Computed values

BaPbV2O7 (P21); r2SCAN+rVV10; formation energy -2.65 eV/atom
boron fluoride oxide (BOF) (Pbca); r²SCAN; formation energy -2.76 eV/atom [experimental value: B3O3F3 (phase not stated): formation enthalpy -2454 kJ/mol (298.15 K, solution calorimetry)]
calcium titanium trioxide (CaTiO<sub>3</sub>) (R-3); r²SCAN; formation energy -3.41 eV/atom [experimental value: CaTiO3 (perovskite, orthorhombic, Pnma): formation enthalpy -1661 kJ/mol (298 K)]
NiSnGe2O7 (P1); r2SCAN+U; formation energy -1.77 eV/atom